We ran r²SCAN+D3 on amorphous As60Se40 (remark: a learned potential made the glass) and found that its calculated energy gap excluding band tails is 1.47 eV. When GeSiAsTeSe glass (atomic ratio Ge:Si:As:Te:Se = 18:10:27:36.9:8.1) is calculated with HSE06 hybrid DFT (remark: a learned potential made the glass), the calculated energy gap excluding band tails is 1.55 eV. When GeSiAsTeSe glass (atomic ratio Ge:Si:As:Te:Se = 18:14:27:33.6:7.4) is calculated with HSE06 hybrid DFT (remark: a learned potential made the glass), the calculated energy gap excluding band tails is 1.50 eV. We ran HSE06 hybrid DFT on GeSiS glass (atomic ratio Ge:Si:S = 15:20:65) (remark: a learned potential made the glass) and found that its calculated energy gap excluding band tails is 3.20 eV. When GeSbSeS glass (atomic ratio Ge:Sb:Se:S = 13.5:24:36.9:25.6) is calculated with HSE06 hybrid DFT (remark: a learned potential made the glass), the calculated energy gap excluding band tails is 2.33 eV. We ran HSE06 hybrid DFT on SiAsS glass (atomic ratio Si:As:S = 20:15:65) (remark: a learned potential made the glass) and found that its calculated energy gap excluding band tails is 3.44 eV. When GeAsTe glass (atomic ratio Ge:As:Te = 11.5:24:64.5) is calculated with HSE06 hybrid DFT (remark: a learned potential made the glass), the calculated energy gap excluding band tails is 1.30 eV. When GeSbS glass (atomic ratio Ge:Sb:S = 22:19:59) is calculated with HSE06 hybrid DFT (remark: a learned potential made the glass), the calculated energy gap excluding band tails is 2.51 eV.